An In atom (neighbours O at 2.14, 2.14, 2.18, 2.34, 2.59 and 2.60 Å; H at 1.90 Å; nearest metal In at 3.09 Å; 1.9 Å from the defect) at an O vacancy holding one H (charge +1; as H on metal; the missing O was bonded to 4 In; nearest metals In at 2.1 Å, In at 2.2 Å, In at 2.3 Å, Ga at 3.3 Å and In at 3.6 Å) in amorphous oxide of In and Ga in the atomic ratio 1:2 was studied in HSE06 ΔSCF on r2SCAN geometries (remark: not checked against measurements; a learned potential made the glass; without the cell's charged background, about 0.2 eV higher per unit of positive charge), where its core-level In 3d binding-energy shift (relative to its element's mean in the defect-free film) equals 0.64 eV.